Computed values

SG4 predicts that PdNi7Ge2Si6 (Pm) has a DOS within ~0.4 eV of EF of 0.303 states/eV per atom.

r²SCAN predicts that orthorhombic Au6Pd2SrBa7 (Fmm2, no. 42) has an average volume per atom of 32 Å^3/atom.